Computed values

Ti2AlC (0001)/Ti3AlC (111) junction by r2SCAN+rVV10 => work of separation 5.82 J/m², shortest distance across 2.13 Å, contact potential -0.681 eV
MgF2 (100)/Ge (100) junction by r2SCAN+rVV10 => work of separation 0.390 J/m², shortest distance across 2.12 Å, interface dipole 0.448 eV
monoclinic ZrO2 (11-1) covered by NbP (001) by r2SCAN+rVV10 with HSE06 band edges (remark: this method failed a lab check: a barrier's change between two metals on one substrate) => electron barrier 1.07 eV, hole barrier 4.13 eV
AuBe gate electrode on a-HfO2 by r2SCAN (remark: a learned potential made the glass; this method failed a lab check: effective work function on HfO₂) => effective work function 3.76 eV
R-3m Bi4Se3(0001) on Pm-3m TmAu(111) by r2SCAN+rVV10 => work of separation 2.53 J/m², shortest distance across 2.71 Å, contact potential 2.36 eV
Pt (111)/PrMg (111) junction by r2SCAN+rVV10 => work of separation 4.19 J/m², shortest distance across 2.71 Å, contact potential 3.36 eV
Im-3m Mo(110) on F-43m AlAs(110) by r2SCAN+rVV10 with HSE06 band edges (remark: this method failed a lab check: a barrier's change between two metals on one substrate) => electron barrier 0.641 eV, hole barrier 1.34 eV
Ir on amorphous ZrO2 by r2SCAN (remark: a learned potential made the glass; this method failed a lab check: effective work function on HfO₂) => effective work function 4.80 eV
Li2MgGa (F-43m, No. 216), partner: Mg(0001), face: (1 1 0) by r2SCAN => work of adhesion to Mg(0001) by r2SCAN 1.29 J/m²
WC (10-11)/Hf5Al3N (10-10) junction by r2SCAN+rVV10 => work of separation 3.92 J/m², shortest distance across 2.06 Å, contact potential -0.536 eV
Na2PtO2 (011)/RbErO2 (0001) junction by r2SCAN+rVV10 => work of separation 0.411 J/m², shortest distance across 2.87 Å, interface dipole 0.234 eV
RbYS2 (10-14)/BaSnO3 (110) junction by r2SCAN+rVV10 => work of separation 0.816 J/m², shortest distance across 2.25 Å, interface dipole -0.155 eV